DFT results

Task: estimate the MACE-MPA-0 (machine-learned potential) result for NbIr2Ni (Cmcm).
Answer: volume 14.3 Å³/atom